First-principles data

formula & symmetry & theory & result & lab value \\
\hline
CsHgI$_{3}$ (cesium mercury iodide) & P2$_{1}$/c & r2SCAN+rVV10 & calculated minimum direct band gap 2.25 eV & - \\
LiAuO$_{2}$ (lithium gold oxide) & C2/m & hybrid DFT (HSE06) & calculated minimum direct band gap 3.40 eV & - \\
alpha-MoCl3 & C2/m & r2SCAN+rVV10 & calculated minimum direct band gap 2.15 eV & - \\
LiFeO$_{2}$ (lithium iron oxide) & Fd-3m & r2SCAN+U & calculated minimum direct band gap 2.13 eV & - \\
Cs$_{4}$I$_{3}$Cl & P4/mmm & hybrid DFT (HSE06) & calculated minimum direct band gap 5.01 eV & - \\
NaY$_{2}$NbO$_{6}$ (sodium yttrium niobium oxide) & R3 & r2SCANh & calculated minimum direct band gap 5.46 eV; volumetric mass density 4.83 g/cm³ & - \\
BaTe$_{3}$ (barium telluride) & P-42$_{1}$m & hybrid DFT (HSE06) & calculated minimum direct band gap 1.60 eV & - \\
In$_{2}$Ba$_{3}$O$_{5}$Cl$_{2}$ & I4/mmm & r2SCANh & calculated minimum direct band gap 3.83 eV; volumetric mass density 5.83 g/cm³; decomposition energy ΔE$_{d}$ (compound minus competing phases) -5 meV atom⁻¹ & - \\
RbF·H2O & Imm2 & r2SCAN+rVV10 & calculated minimum direct band gap 5.78 eV & - \\
RbTlO (rubidium thallium oxide) & C2/m & hybrid DFT (HSE06) & calculated minimum direct band gap 2.60 eV & - \\
GaO & P63/mmc & hybrid DFT (HSE06) & calculated minimum direct band gap 2.78 eV; volumetric mass density 5.17 g/cm³ & - \\
rocksalt CdSe & - & hybrid DFT (HSE06) & calculated minimum direct band gap 1.91 eV & CdSe (P63mc): band gap 1.7 eV (bulk) \\